First-principles data

| crystal | space group | method | result |
|---|---|---|---|
| LaNi<sub>2</sub>Si<sub>2</sub> | P4/nmm | r2SCAN | electrons per atom (filled shells, Si 3p) 3.0; band centre from the Fermi level (filled shells, Si 3p) -3.25 eV |
| hafnium diphosphide (HfP<sub>2</sub>) | I4/mcm | r2SCAN | interband ε2 (0.5 eV) 0.37; interband ε2 (0.75 eV) 1.6; interband ε2 (1 eV) 6.0; interband ε2 (1.25 eV) 9.2; interband ε2 (1.5 eV) 9.5; interband ε2 (2 eV) 8.8 |
| KLiSi<sub>2</sub>O<sub>5</sub> | P2<sub>1</sub> | r2SCAN shifted to the HSE06 gap | onset of direct absorption at 1 per μm 6.94 eV; calculated onset above band gap 0.30 eV; onset of direct absorption at 10 per μm 8.51 eV; direct absorption at 589 nm 0.00 per μm; efficiency of an ideal solar cell 0.5 μm thick by direct absorption 0.0 % |
| C<sub>7</sub>H<sub>15</sub>F<sub>6</sub>N<sub>2</sub>O<sub>2</sub>P | P2<sub>1</sub> | r2SCAN+rVV10 shifted to the HSE06 gap | refractive index at long wavelengths 1.53; electronic permittivity 2.35; refractive index at 589 nm 1.54; birefringence at long wavelengths 0.071; birefringence at 589 nm 0.076; Abbe number 72 |
| Fr<sub>2</sub>NiF<sub>4</sub> | I4/mmm | r2SCAN+U | volume 19.6 Å³ per atom |
| PbTmCuSe<sub>3</sub> | Pnma | r2SCAN | field gradient Vzz (Pb) -6.12 ×10²¹ V/m²; field gradient's asymmetry (Pb) 0.18; field gradient Vzz (Cu) -1.39 ×10²¹ V/m²; field gradient's asymmetry (Cu) 0.40; quadrupole coupling size (Cu) 7.37 MHz; highest NQR line (Cu) 3.78 MHz |
| Sr<sub>4</sub>MnFe<sub>3</sub>O<sub>12</sub> | Im-3m | r2SCAN+U | permittivity at 633 nm (ε1) 2.6; permittivity at 633 nm (ε2) 4.3 |
| Ni<sub>9</sub>RuAl<sub>2</sub> | P4/mmm | r2SCAN | absorption of a small sphere in water (400 to 700 nm) 13 μm²/μm³; absorption of a small sphere in water (700 to 1350 nm) 3.1 μm²/μm³ |